DFT results

Within transition-state theory on r²SCAN+rVV10, the reaction Si-Si + H2S → Si-SH + H-Si of one molecule with one Si-Si bond in a-Si:H (10% H, H12Si108 cell) (at one 2.36 Å bond picked as typical, with the attacked Si bonded to 4 Si, and the leaving Si to 4 Si at angles of 88°, 102° and 111° to the bond) (remark: not checked against measurements; a learned potential made the glass; other bonds change too; some cells of the glass have a lower form; no tunnelling or back reaction) is found to have a log10 of the rate per bond in s⁻¹ (in equilibrium with the gas at 1 bar, 400 °C) of -15.9 and a log10 of the rate per bond in s⁻¹ (in equilibrium with the gas at 1 bar, 900 °C) of -6.8.
The reaction In-O + NH3 → In-NH2 + H-O of one molecule with one In-O bond in InGaZnO4 in non-crystalline form (at one 2.12 Å bond picked for a low transition state, with the attacked In bonded to 6 O, and the leaving O to 1 Zn and 2 In at angles of 116° and 138° to the bond) was studied in transition-state theory on r²SCAN+rVV10 (remark: not checked against measurements; a learned potential made the glass; other bonds change too; may be several orders of magnitude too high; the search is unsure in glasses with a metal; no tunnelling or back reaction), where its log10 of the rate per bond in s⁻¹ (in equilibrium with the gas at 1 bar, 25 °C) equals -7.4.